[r2SCAN+rVV10] amorphous SiO2 with 4.1 OH per nm², reaction O-H* + RuO4 → O-RuO3(OH)* at a full inhibitor layer of (dimethylamino)dimethyl(octyl)silane (bound by SiMe2(nOct)(NMe2) + H* → SiC10H23* + C2H7N; 2.8 per nm²), less one molecule per cell,, 1.45 nm² cell (remark: an unconfirmed saddle; one patch of a glass that a learned potential made; the reference layer relaxed to a lower form; the slab has a lower form): Bader charge of the reacting Ru atom at the transition state = 2.45 e
[r2SCAN+rVV10] amorphous HfO2 surface bearing 6.7 OH groups per nm², reaction Hf(NO3)4 → Hf(NO3)3* + NO3* at a full inhibitor layer of aniline (bound by aniline + OH* → C6H6N* + H2O; 4.2 per nm²), less one molecule per cell,, 1.19 nm² cell (remark: not checked against measurements; from a constrained structure, not a true saddle; one patch of a glass that a learned potential made): transition-state energy (relative to the separated reactants) = -0.51 eV, activation barrier (from the adsorbed state) = 0.31 eV, shift of the transition-state energy by the inhibitor (inhibited less uninhibited surface, each at its best site) = 1.77 eV
[transition-state theory on rev-vdW-DF2//r2SCAN+rVV10] bare copper(111), reaction Ru(tmm)(CO)3 → Ru(tmm)(CO)2* + CO* (Ru(tmm)(CO)3 = tricarbonyl(trimethylenemethane)ruthenium) at a full inhibitor layer of octylphosphonic acid (bound by OctPO3H2 → PC8H18O3* + ½ H2; 5.4 per nm²), less one molecule per cell,, 1.48 nm² cell, gas at 10 Pa (remark: not checked against measurements; a structure isn't fully relaxed; a surface atom is drawn up, over an unknown barrier; from a constrained structure, not a true saddle; the inhibitors move aside, over an unknown barrier; the reference layer relaxed to a lower form; with estimated vibrations): log10 of the rate constant of the reaction from the adsorbed state in s⁻¹ (250 °C) = -25.3
[transition-state theory on rev-vdW-DF2//r2SCAN+rVV10] bare TiN(100), reaction [C3H7O]* + MoO2Cl2 → Cl* + [C3H7O]MoO2Cl at a full inhibitor layer of isopropanol (bound by iPrOH → C3H7O* + ½ H2; 5.0 per nm²), 1.78 nm² cell, gas at 10 Pa (remark: not checked against measurements; from a constrained structure, not a true saddle; its electronic state is in doubt; the adsorbed precursor is ionized, so this holds only at about one per cell; the products lie above the transition state; the top may be a constrained point on the way into the layer; with estimated vibrations): log10 of the rate constant of the reaction from the adsorbed state in s⁻¹ (400 °C) = 0.7
[transition-state theory on optB88-vdW//r2SCAN+rVV10] bare ruthenium(0001), reaction HfCl4 → HfCl3* + Cl* at a full inhibitor layer of butylsilane (bound by SiH3(nBu) → SiC4H10* + H2; 6.3 per nm²), less one molecule per cell,, 1.57 nm² cell, gas at 10 Pa (remark: not checked against measurements; from a constrained structure, not a true saddle; the inhibitors move aside, over an unknown barrier; the reference layer relaxed to a lower form; the top may be a constrained point on the way into the layer; with estimated vibrations): Arrhenius activation energy of the reaction from the adsorbed state (250 °C) = 2.69 eV, log10 of the rate constant of the reaction from the adsorbed state in s⁻¹ (250 °C) = -13.5, log10 of the reverse rate constant in s⁻¹ (250 °C) = 2.9, log10 of the forward rate per site in s⁻¹, ignoring the reverse reaction (250 °C) = -21.9
[r2SCAN+rVV10] bare tungsten(110), reaction HfCp(OMe)3 → Hf(C5H5)(OMe)2* + OMe* (HfCp(OMe)3 = (cyclopentadienyl)trimethoxohafnium) at a full inhibitor layer of butanethiol (bound by BuSH → C4H9S* + ½ H2; 6.1 per nm²), less one molecule per cell,, 1.48 nm² cell (remark: not checked against measurements; from a constrained structure, not a true saddle; the inhibitors move aside, over an unknown barrier; the reference layer relaxed to a lower form): transition-state energy (relative to the separated reactants) = 3.01 eV, activation barrier (from the adsorbed state) = 3.74 eV, shift of the transition-state energy by the inhibitor (inhibited less uninhibited surface, each at its best site) = 6.32 eV